Simulation summary

inner-sphere complex formation in water ([Ir(H₂O)₆]³⁺ + Cl⁻ ⇌ [IrCl(H₂O)₅]²⁺ + H₂O) by LC-ωPBE-D3(BJ)/SMD//B3LYP-D4 with no outer waters (remark: the same calculation in ωB97M-V/SMD missed its lab check; the method's mean absolute error on like measurements is 8.8 log units; a structure keeps a stray imaginary mode) → log10 of the stability constant at 25 °C 16.7
the aqueous equilibrium [Co(H2O)6]³⁺ + CH2N5⁻ ⇌ [Co(CH2N5)(H2O)5]²⁺ + H2O, ligand, in any protonation state: 5-aminotetrazolate by PBE0-D3(BJ)/SMD//B3LYP-D4 with 12 explicit outer waters (remark: the same calculation in ωB97M-V/SMD missed its lab check; the method's mean absolute error on like measurements is 2.2 log units; a ligand is largely a radical, so the oxidation state is only formal) → log10 of the stability constant at 25 °C 14.3
[Ru(H₂O)₆]³⁺ + HS⁻ ⇌ [Ru(HS)(H₂O)₅]²⁺ + H₂O in water, ligand, in any protonation state: sulfide by r²SCAN-D4/SMD//B3LYP-D4 with no outer waters (remark: the same calculation in ωB97M-V/SMD missed its lab check; the method's mean absolute error on like measurements is 8.8 log units) → log10 of the stability constant at 25 °C 30.4
aqueous ligand substitution [MoF₆(H₂O)] + F⁻ → [MoF₇]⁻ + H₂O by LC-ωPBE-D3(BJ)/SMD//B3LYP-D4 with no outer waters (remark: the same calculation in ωB97M-V/SMD missed its lab check; the method's mean absolute error on like measurements is 8.8 log units) → log10 of the stability constant at 25 °C 22.6
[Ga(H₂O)₆]³⁺ + H₂NSO₃⁻ ⇌ [Ga(H₂NSO₃)(H₂O)₅]²⁺ + H₂O in water, ligand, in any protonation state: sulfamate by r²SCAN-D4/SMD//B3LYP-D4 with 12 explicit outer waters (remark: the same calculation in ωB97M-V/SMD missed its lab check; the method's mean absolute error on like measurements is 1.9 log units) → log10 of the stability constant at 25 °C -0.6
[In(H₂O)₆]³⁺ + H₂NSO₃⁻ ⇌ [In(H₂NSO₃)(H₂O)₅]²⁺ + H₂O in water, ligand, in any protonation state: sulfamate by ωB97M-V/SMD//B3LYP-D4 with no outer waters (remark: this method missed its lab check; the method's mean absolute error on like measurements is 8.1 log units) → log10 of the stability constant at 25 °C 3.1, standard Gibbs free energy of reaction at 25 °C -17.5 kJ/mol
reaction [Ru(NO₃)₂(H₂O)₄]⁺ + NO₃⁻ ⇌ [Ru(NO₃)₃(H₂O)₃] + H₂O in water, ligand, in any protonation state: nitrate by ωB97M-V/C-PCM//B3LYP-D4 with no outer waters (remark: the same calculation in ωB97M-V/SMD missed its lab check) → log10 of the stability constant at 25 °C 7.5
reaction of [Zn(H₂O)₆]²⁺ with H₂P₂O₇²⁻ in water to give [Zn(H₂P₂O₇)(H₂O)₄] and 2 H₂O, ligand, in any protonation state: pyrophosphate by r²SCAN-D4/SMD//B3LYP-D4 with 12 explicit outer waters (remark: the same calculation in ωB97M-V/SMD missed its lab check; the method's mean absolute error on like measurements is 1.9 log units) → log10 of the stability constant at 25 °C 5.5
aqueous equilibrium [Cd(HO2)(H2O)5]⁺ + HO2⁻ ⇌ [Cd(HO2)2(H2O)5], ligand, in any protonation state: peroxide by r²SCAN-D4/SMD//B3LYP-D4 with 12 explicit outer waters (remark: the same calculation in ωB97M-V/SMD missed its lab check; the method's mean absolute error on like measurements is 1.9 log units) → log10 of the stability constant at 25 °C 1.0
formation of [In(C₆H₁₅NO₃)(H₂O)₃]³⁺ from [In(H₂O)₆]³⁺ and C₆H₁₅NO₃ in aqueous solution with release of 3 H₂O, ligand, in any protonation state: triethanolamine by PBE0-D3(BJ)/SMD//B3LYP-D4 with 12 explicit outer waters (remark: the same calculation in ωB97M-V/SMD missed its lab check; the method's mean absolute error on like measurements is 2.2 log units) → log10 of the stability constant at 25 °C 5.5
the aqueous equilibrium [Sn(H2O)5]²⁺ + C3H3N2⁻ ⇌ [Sn(C3H4N2)(OH)(H2O)]⁺ + 3 H2O, ligand, in any protonation state: imidazole by ωB97M-V/SMD//B3LYP-D4 with 12 explicit outer waters plus a DLPNO-CCSD(T) correction found without them (remark: the same calculation in ωB97M-V/SMD missed its lab check; the method's mean absolute error on like measurements is 2.3 log units) → log10 of the stability constant at 25 °C 17.7
the aqueous equilibrium [Mn(NH3)(H2O)6]²⁺ + NH3 ⇌ [Mn(NH3)2(H2O)4]²⁺ + 2 H2O by ωB97M-V/SMD//B3LYP-D4 with no outer waters (remark: this method missed its lab check; the method's mean absolute error on like measurements is 8.1 log units) → log10 of the stability constant at 25 °C 7.7, standard Gibbs free energy of reaction at 25 °C -43.8 kJ/mol